{"formula": "Y3NiIn5", "sg": "P-62m", "xc": "HSEsol", "density of states within about 0.2 eV of the Fermi level [states/eV per atom]": 0.255}
{"formula": "Hg3STe2", "sg": "I-4m2", "case": "(1 0 0) face, slab thickness = 8.9 Å", "xc": "GGA-PBEsol", "surface energy [J/m²]": 0.2}
{"formula": "Co3Ir4Ru", "sg": "P4/mmm", "case": "(1 1 0) face, slab thickness = 7.5 Å", "xc": "N12", "density of states within about 0.2 eV of the Fermi level [states/eV per atom]": 1.619, "spin polarisation near the Fermi level [%]": -14.35, "largest spin moment on one atom [μB]": 1.436}
{"formula": "AgCuZnSnSe4", "sg": "I-4", "case": "Hf substituting for Sn, 1 in 4", "xc": "rev-vdW-DF2", "remark": "doubtful: it includes the strain energy of another functional's geometry", "substitution energy [eV]": -2.0}
{"formula": "B2NP", "sg": "Pmc21", "case": "(110) surface, 10.0 Å film", "xc": "HSE12", "electron affinity [eV]": 3.7}
{"formula": "AgCuCs2O2", "sg": "Fmmm", "xc": "vdW-DF3-opt1", "energy of mixing from CsAgO and CsCuO in the I4/mmm structure [meV/atom]": -6.646}
{"formula": "Ga4InP4Sb", "sg": "Imm2", "xc": "r²SCAN", "lattice constant a [Å]": 3.986, "lattice constant b [Å]": 20.22, "lattice constant c [Å]": 5.645, "density [g/cm³]": 4.668, "mean distance to the nearest neighbour [Å]": 2.410, "mean distance from P to its 4 nearest neighbours [Å]": 2.409}
{"formula": "NpLi2Na2O5", "sg": "Cm", "xc": "GGA-PBEsol", "volume [Å³ per atom]": 12}
{"formula": "ZnFe2MnN", "sg": "P4/mmm", "xc": "r²SCAN", "net moment [μB per atom]": 1.6}
{"formula": "GaCd2AgTe4", "sg": "I-42m", "case": "tin on the gallium site (Sn_{Ga}), 1 in every 4 substituted", "xc": "optB88-vdW", "theoretical gap between filled and empty levels [eV]": 0.000}
{"formula": "Zr2Ti5HfO2", "sg": "I4/mmm", "xc": "r²SCAN", "density of states within about 0.4 eV of the Fermi level [states/eV per atom]": 0.811, "energy of mixing from Hf3ZrO and Ti3ZrO in the Pm-3m structure [meV/atom]": 11.28}
{"formula": "LaBa3O4", "sg": "C2/m", "xc": "SevenNet-0 (machine-learned potential)", "lowest optical phonon at the zone centre (negative if imaginary) [cm⁻¹]": 54.77}